Computed values

Formula & Space group & Case & Functional & Remark & Result \\
\hline
wurtzite ZnO(101̄0) bearing 11.9 F per nm² after fluorination & - & C atom (in C5H7O2; bonded to O and 2 C; one of 2 alike) of reacted acetylacetone (enol) (split into C5H7O2 (on Zn) and H (on O)), at a coverage of 0.75/nm² & r²SCAN on r²SCAN+rVV10 geometries & the surface is metastable, as it has a lower form; other products may be lower & ground-state q_Bader(C) 0.71 e; Bader charge of C with the core hole (hole charge included) -0.42 e; adsorbate Bader electron gain in the core-hole state (overstates charge transfer) 0.24; initial-state ΔBE(C 1s) range across like atoms (max − min) 0.14 eV \\
hexagonal La₂O₃ & No. 164 & chromium-on-lanthanum substitution, total spin moment of 2 μB in the +1 charge state and 3 μB in the 0 charge state & r2SCAN & - & mass-weighted atomic displacement between the relaxed +1 and 0 charge states 2.77 amu^½ Å; largest shift in atomic position between the relaxed +1 and 0 charge states 0.23 Å \\
clean Si₀.₅Ge₀.₅(100) p(2x2) slab with tilted dimers & - & recoil ejection of Ge from the surface, kick along the outward normal to Ge, 3 Ge-Ge and 1 Ge-Si bonds to the surface, 1.50 Å below the highest atom, 1.22 nm² cell at 0 K, one trajectory at 9.73 eV recoil & r²SCAN molecular dynamics & - & change in potential energy ΔU at t = 10.19 fs 0.80 eV; change in potential energy ΔU at t = 21.73 fs 2.11 eV; change in potential energy ΔU at t = 34.34 fs 2.68 eV; change in potential energy ΔU at t = 45.49 fs 3.06 eV; change in potential energy ΔU at t = 59.56 fs 3.76 eV; change in potential energy ΔU at t = 74.88 fs 4.63 eV \\
one Ca atom on free-standing monolayer 1T-HfSe2 with two Se vacancies, one in each face and as close as they can be & - & - & rev-vdW-DF2 on r²SCAN+rVV10 geometries & the same calculation in r2SCAN+rVV10 missed its lab check; may not be converged; the empty opening is metastable & energy of the transition state for crossing the sheet, with the free atom as zero -1.50 eV; ΔETS for passing through the sheet (ref. adatom on pristine sheet) 1.73 eV \\
non-crystalline In–Ga–Zn oxide with [In]:[Ga]:[Zn] = 1:3:2 & - & O atom (bonded to 1 In and 2 Zn; 2.63 Å from the defect) at an O vacancy (charge +2; the missing O was bonded to 1 In and 2 Ga; nearest metals Ga at 2.4 Å, In at 2.5 Å, Ga at 2.5 Å, Zn at 2.9 Å and Zn at 3.3 Å) & HSE06 on r²SCAN geometries & such values missed their lab check; a learned potential made the glass & ¹⁷O quadrupolar coupling constant C_Q 4.99 MHz \\
HfZrO4 & Pc & N on O's site next to Ta on Hf's site, polar orthorhombic phase, Hf and Zr in alternate (001) planes, charge -1, spin 1/2, on the O site with 2 Hf and 2 Zr at a mean 2.19 Å, about C1 symmetry, nucleus: Zr with 6 O at 2.07 to 2.28 Å and 1 N at 2.09 Å, 3.42 Å from the atom with the most spin & r²SCAN on HSE06 geometries & hardly checked against measurements for such a metal; the isotropic part is numerically unsure by about 3 MHz; the isotropic part lacks core polarization; in a test radical the isotropic part was over 25% off the all-electron value & ⁹¹Zr Fermi contact term A_iso -4.76 MHz \\
Rh(hfac)(CO)2 adsorbed on Rh(111) precovered with 11.4 Al per nm² & - & 1.57 nm² cell, hfac: hexafluoroacetylacetonate & rev-vdW-DF2 & the surface itself rearranges; it may split as it lands; the layer has a lower arrangement that the search missed; the search may have missed a lower arrangement of the layer & Bader net charge Q_ads -3.71 e; adsorption-induced work function change 0.36 eV; highest harmonic wavenumber of the adsorbate 3105 cm⁻¹ \\
TiBaO₃ & No. 99 & cleavage along the (001) plane, tetragonal perovskite-type, cleavage between planes 1.97 Å apart giving one O-terminated and one Ba-terminated face & HSE06 on r²SCAN geometries & not checked against measurements; in r2SCAN the structure is unstable, or nearly so, even before it's strained; may depend on the slab's thickness & relaxed cleavage energy (sum over both faces, 1×1 cell) 2.59 J m-2 \\
4-atom Bi nanocluster on Mo(110) with O occupying threefold hollows in a (2×1) superstructure at 50% of a monolayer & - & lowest-energy structure lying parallel to the surface & r²SCAN+rVV10 & the flat form isn't level & minimum Bi–Bi distance within the cluster 3.03 Å; d_min(O_surf) 2.20 Å; overall charge state of the cluster from Bader charge analysis 0.52 e; net spin magnetisation of the cluster by Hirshfeld partitioning 0.0 μB; cluster/support interaction energy with the isolated cluster kept at its adsorbed geometry (positive for attraction) 6.26 eV \\
As DB (neighbors: 2 Ga, 1 Al) near the Al₂O₃/GaAs(001) interface (As-terminated GaAs) & - & 1.0 Å into the GaAs from interface 2, the lower As-terminated (001) face of GaAs against Al2O3, total charge +1, reaction: among the atoms of As-H, a step that breaks As-H and forms As-H and As-As & r²SCAN + transition-state theory with a kT/h prefactor & one path at one site in one model; a more direct path may be much lower; not checked against measurements & decadic logarithm of the forward rate constant in 1/s, corrected for zero-point energy, at 125 °C 0.2; decadic logarithm of the forward rate constant in 1/s, corrected for zero-point energy, at 400 °C 5.6; zero-point-corrected log10 of the reverse reaction rate in s⁻¹ at 125 °C -3.6; zero-point-corrected log10 of the reverse reaction rate in s⁻¹ at 400 °C 3.4 \\
non-crystalline In–Ga–Zn oxide with [In]:[Ga]:[Zn] = 3:2:1 & - & In atom (bonded to 6 O; 3.77 Å from the defect) at an O vacancy (charge +2; the missing O was bonded to 1 In, 1 Ga and 1 Zn; nearest metals Ga at 2.1 Å, Zn at 2.1 Å, In at 2.2 Å, Ga at 3.1 Å and Ga at 3.3 Å) & r2SCAN & such values missed their lab check, which had only other elements; a learned potential made the glass; the sign means little, as η is near 1 & ¹¹⁵In quadrupole coupling C_Q (eQV_zz/h) 277 MHz; electric field gradient asymmetry parameter 0.94 \\
Ga dangling bond with three N back-bonds plus an added H atom near the interface between Si₃N₄ and the polar faces of GaN & - & 0.6 Å deep in GaN, interface 1, Ga-face (0001) GaN/Si₃N₄ & HISS & one site in one model; a lower structure may be missing; not checked against measurements & passivation energy referenced to molecular H₂ (negative = exothermic, EF at mid-gap of GaN) -0.22 eV \\
Zr & No. 194 & substitutional Zn on the Zr site at a prismatic ⟨a⟩ edge dislocation, slip vector 1/3⟨11-20⟩, slip plane (11̄00), dislocation line parallel to [0001], linear defect density 1 per 10.2 Å & PBEsol & the same calculation in r2SCAN missed its lab check in other metals & defect–dislocation binding energy, positive for attraction 0.52 eV \\
β-Si3N4 & P63/m & Mg on Si's site next to Si on N's site, charge 0, spin 1/2, on the N site with 3 Si at a mean 1.73 Å, about Cs symmetry, nucleus: N with 3 Si at 1.72 to 1.77 Å, 4.57 Å from the atom with the most spin & HSE06 & - & isotropic part of the nitrogen-14 hyperfine tensor 39.2 MHz; axial part b of the ¹⁴N hyperfine interaction (A∥ = a_iso + 2b) 4.15 MHz; e²Qq/h (¹⁴N) -2.00 MHz; asymmetry parameter η 0.14; net spin within the atom's Voronoi cell 0.089 electrons; local s-channel spin population (PAW-sphere projection) 0.013 electrons \\
a-Si:H with C_H = 10 at.% (simulation cell: H₁₂Si₁₀₈) & - & reaction Si-H + HCl → Si-Cl + H2 of one molecule with one Si-H bond, bond length 1.49 Å at one typical site, Si under attack bonded to 2 H and 2 Si, leaving H to 1 Si & rev-vdW-DF2 on r²SCAN+rVV10 geometries & not checked against measurements; a learned potential made the glass; some cells of the glass have a lower form & ΔE(free molecule + empty glass → pre-reaction complex) 1.38 eV \\
initially clean anatase TiO₂(001) after substitution of 10.9 O atoms per nm², each by 2 F & - & reaction O(surface) + F2(g) → 2 F(surface) + 1/2 O2(g), 1.28 nm² surface cell & rev-vdW-DF2//r²SCAN+rVV10 & not checked against measurements; a rebuilt layer, which a real surface needn't reach; the starting surface has a lower form & average reaction energy from zero to this coverage -4.31 eV \\
bare Au(111) surface & - & ordered monolayer of the carboxylic acid C12H24O3 (R-COOH → RCOO* + ½ H2, R = 11-hydroxyundecyl), coverage 3.92 molecules nm⁻², 2 per surface cell & optB88-vdW on rev-vdW-DF2 geometries & this kind of calculation missed its lab check; such changes were mostly too negative; noisy by about 0.05 eV; without the herringbone reconstruction & work function difference (coated minus uncoated) -0.29 eV \\
an O vacancy near the interface of HfO2/SiO2 on Si0.5Ge0.5(001) strained to Si & - & 0.3 Å into the Si0.5Ge0.5 from interface 1, the upper (001) face of Si0.5Ge0.5 against SiO2, total charge 0, reaction: Si-Si + HF → Si-F + H-Si & r2SCAN & one path at one site in one model; an end point may not be fully relaxed; not checked against measurements & energy of the final state with respect to the neutral site plus free HF -0.48 eV \\
the reaction Al(CH3)2I* → Al(CH3)I* + CH3* on Al/Cu-terminated η2-CuAl(001) (axes b < c < a) & - & - & optB88-vdW//rev-vdW-DF2 & the same calculation in rev-vdW-DF2 missed its lab check & forward activation barrier from the adsorbed reactant 0.17 eV; apparent activation barrier, referenced to the gas-phase reactant -1.62 eV \\
a-InZnO (In:Zn = 1:5) & - & O atom (bonded to 4 Zn; 2.67 Å from the defect) at interstitial H (charge -1; as H on metal; nearest metals Zn at 1.7 Å, Zn at 1.7 Å, Zn at 1.7 Å, Zn at 3.3 Å and Zn at 3.4 Å) & HSE06 on r²SCAN geometries & such values missed their lab check; a learned potential made the glass; usually not the lowest form at this charge; the sign means little, as η is near 1 & ¹⁷O quadrupolar coupling constant C_Q -2.99 MHz \\
perovskite BaZrO3 with 1 Zn for Ba in 8 formula units & - & stress-free, space group P1, pseudocubic axes a ≤ b ≤ c & PBEsol on r²SCAN+rVV10 geometries & not checked against measurements & mean Z*aa(Ba) 2.67 e; mean barium dynamical effective charge along the b axis 2.74 e; site-averaged BEC of Ba along c 2.74 e; mean Z*aa(Zn) 2.43 e; mean zinc dynamical effective charge along the b axis 2.07 e; site-averaged BEC of Zn along c 1.88 e \\
loss of one F atom from adsorbed Zn(C₂H₅)₂F to the W(110) surface, leaving Zn(C₂H₅)₂* and F* & - & - & harmonic transition-state theory on optB88-vdW//rev-vdW-DF2 & the same calculation in rev-vdW-DF2 missed its lab check on barriers; an adsorbate has partly split; further bonds break past the saddle & log10(k1/s⁻¹), forward step, T = 200 °C 12.7; log10(k1/s⁻¹), forward step, T = 300 °C 12.8; log10(k1/s⁻¹), forward step, T = 400 °C 12.8 \\
reaction Ir(MeCp)(chd)* → Ir(cyclo[C(CH2)CHCHCHCH])(chd)* + H* on Ir(211) precovered with 7.7 CO per nm² & - & 1.82 nm² cell, chd: 1,3-cyclohexadiene & harmonic transition-state theory on optB88-vdW//rev-vdW-DF2 & the same calculation in rev-vdW-DF2 missed its lab check on clean surfaces' barriers; any barrier to entering the layer is left out; may be too fast, as any rise to the separated fragments isn't counted & log10 of the reactive sticking probability at 300 °C, assuming no blocking by the layer -0.1 \\
CH₂CH* → CH₂C* + H* on Si/Ti-terminated Ti₅Si₃(0001) & - & - & r²SCAN+rVV10//rev-vdW-DF2 & not checked against measurements; run without spin, with rev-vdW-DF2's change with spin added; the program warned about an electronic state; an adsorbed atom has sunk below the surface & reaction energy with each species adsorbed separately -1.00 eV \\